HSE06 gives tetragonal Ba2YCu3O6 (carriers: holes) (remark: without spin-orbit coupling) a hole mass in HSE06, in the lightest direction of 1.61 mₑ, a hole mass in HSE06, in the heaviest direction of 39.97 mₑ, a density-of-states mass of the holes in HSE06 of 7.80 mₑ, an assured density-of-states mass of the holes in HSE06 of 7.80 mₑ, a complexity factor of the holes in HSE06 of 6.0 and an assured complexity factor of the holes in HSE06 of 6.0.

HSE06 predicts that ZrNb2WO4(AsO4)4 (space group P4) (carriers: holes) has a hole mass in HSE06, in the lightest direction of 0.20 mₑ, an assured density-of-states mass of the holes in HSE06 of 3.40 mₑ, a complexity factor of the holes in HSE06 of 20.2, an assured complexity factor of the holes in HSE06 of 13.7 and a least vertical distance from the holes' band to the next, near its edge, in HSE06 of 0.30 eV.

HSE06 gives HgBe2Te3 (space group Imm2) (carriers: holes) a hole mass in HSE06, in the lightest direction of 0.18 mₑ, a hole mass in HSE06, in the heaviest direction of 1.02 mₑ, a density-of-states mass of the holes in HSE06 of 0.37 mₑ, an assured density-of-states mass of the holes in HSE06 of 0.37 mₑ, a complexity factor of the holes in HSE06 of 1.1 and an assured complexity factor of the holes in HSE06 of 1.1.

HSE06 gives InBO2 (space group R3c) (carriers: holes) a hole mass in HSE06, in the lightest direction of 0.27 mₑ, a hole mass in HSE06, in the heaviest direction of 0.61 mₑ, an assured density-of-states mass of the holes in HSE06 of 0.70 mₑ, a complexity factor of the holes in HSE06 of 2.1, an assured complexity factor of the holes in HSE06 of 2.1 and a least vertical distance from the holes' band to the next, near its edge, in HSE06 of 0.99 eV.

HSE06 predicts that SrPb2SeS2 (space group Immm) (carriers: holes) has a hole mass in HSE06, in the lightest direction of 0.24 mₑ, a hole mass in HSE06, in the heaviest direction of 0.39 mₑ, an assured density-of-states mass of the holes in HSE06 of 0.41 mₑ, a complexity factor of the holes in HSE06 of 3.0, an assured complexity factor of the holes in HSE06 of 1.8 and a least vertical distance from the holes' band to the next, near its edge, in HSE06 of 0.88 eV.

HSE06 predicts that GeS2 (space group C2/c) (carriers: holes) has a hole mass in HSE06, in the lightest direction of 0.79 mₑ, an assured density-of-states mass of the holes in HSE06 of 3.05 mₑ, a complexity factor of the holes in HSE06 of 4.1, an assured complexity factor of the holes in HSE06 of 4.1 and a least vertical distance from the holes' band to the next, near its edge, in HSE06 of 0.00 eV.

HSE06 predicts that Sr6PbFe4O10Br4Cl2 (space group P-4m2) (carriers: holes) (remark: without spin-orbit coupling) has a hole mass in HSE06, in the lightest direction of 0.28 mₑ, an assured density-of-states mass of the holes in HSE06 of 0.77 mₑ, a complexity factor of the holes in HSE06 of 2.5, an assured complexity factor of the holes in HSE06 of 2.5 and a least vertical distance from the holes' band to the next, near its edge, in HSE06 of 1.14 eV.

HSE06 predicts that Sr3SnO4 (space group I-43m) (carriers: holes) has a hole mass in HSE06, in the lightest direction of 0.73 mₑ, a hole mass in HSE06, in the heaviest direction of 0.73 mₑ, an assured density-of-states mass of the holes in HSE06 of 0.73 mₑ, a complexity factor of the holes in HSE06 of 1.0, an assured complexity factor of the holes in HSE06 of 1.0 and a least vertical distance from the holes' band to the next, near its edge, in HSE06 of 1.46 eV.

HSE06 predicts that Be3P2 (space group Cmmm) (carriers: holes) has a hole mass in HSE06, in the lightest direction of 0.23 mₑ, a hole mass in HSE06, in the heaviest direction of 1.07 mₑ, an assured density-of-states mass of the holes in HSE06 of 0.67 mₑ, a complexity factor of the holes in HSE06 of 2.3, an assured complexity factor of the holes in HSE06 of 2.3 and a least vertical distance from the holes' band to the next, near its edge, in HSE06 of 0.02 eV.

HSE06 predicts that W2As4Te3Se (space group Pm) (carriers: holes) has a hole mass in HSE06, in the lightest direction of 0.76 mₑ, a hole mass in HSE06, in the heaviest direction of 0.87 mₑ, an assured density-of-states mass of the holes in HSE06 of 0.78 mₑ, a complexity factor of the holes in HSE06 of 1.0, an assured complexity factor of the holes in HSE06 of 1.0 and a least vertical distance from the holes' band to the next, near its edge, in HSE06 of 0.65 eV.

HSE06 predicts that Cd7Ga3Sb3S7 (space group Pmm2) (carriers: holes) has a hole mass in HSE06, in the lightest direction of 0.09 mₑ, an assured density-of-states mass of the holes in HSE06 of 0.46 mₑ, a complexity factor of the holes in HSE06 of 2.8, an assured complexity factor of the holes in HSE06 of 2.8 and a least vertical distance from the holes' band to the next, near its edge, in HSE06 of 0.61 eV.

HSE06 gives Sr2CaSn6N6 (space group R-3) (carriers: holes) a hole mass in HSE06, in the lightest direction of 0.24 mₑ, a hole mass in HSE06, in the heaviest direction of 1.74 mₑ, an assured density-of-states mass of the holes in HSE06 of 0.91 mₑ, a complexity factor of the holes in HSE06 of 2.6, an assured complexity factor of the holes in HSE06 of 2.4 and a least vertical distance from the holes' band to the next, near its edge, in HSE06 of 0.22 eV.

HSE06 gives Ga3AlSb2As2 (space group P-4m2) (carriers: holes) a hole mass in HSE06, in the lightest direction of 0.18 mₑ, a hole mass in HSE06, in the heaviest direction of 0.47 mₑ, an assured density-of-states mass of the holes in HSE06 of 0.21 mₑ, a complexity factor of the holes in HSE06 of 0.9, an assured complexity factor of the holes in HSE06 of 0.9 and a least vertical distance from the holes' band to the next, near its edge, in HSE06 of 0.15 eV.

HSE06 predicts that chalcopyrite CdSiAs2 (space group I-42d) (carriers: holes) has a hole mass in HSE06, in the lightest direction of 0.18 mₑ, a hole mass in HSE06, in the heaviest direction of 0.43 mₑ, an assured density-of-states mass of the holes in HSE06 of 0.29 mₑ, a complexity factor of the holes in HSE06 of 1.0, an assured complexity factor of the holes in HSE06 of 1.0 and a least vertical distance from the holes' band to the next, near its edge, in HSE06 of 0.21 eV.

HSE06 gives Be3WN4 (space group P-43m) (carriers: holes) a hole mass in HSE06, in the lightest direction of 0.92 mₑ, a hole mass in HSE06, in the heaviest direction of 0.92 mₑ, a density-of-states mass of the holes in HSE06 of 1.80 mₑ, an assured density-of-states mass of the holes in HSE06 of 1.80 mₑ, a complexity factor of the holes in HSE06 of 2.8 and an assured complexity factor of the holes in HSE06 of 2.8.

HSE06 predicts that Be2(NH3)B2N2F4 (space group P1) (carriers: holes) has a hole mass in HSE06, in the lightest direction of 0.63 mₑ, an assured density-of-states mass of the holes in HSE06 of 2.60 mₑ, a complexity factor of the holes in HSE06 of 4.5, an assured complexity factor of the holes in HSE06 of 4.5 and a least vertical distance from the holes' band to the next, near its edge, in HSE06 of 2.67 eV.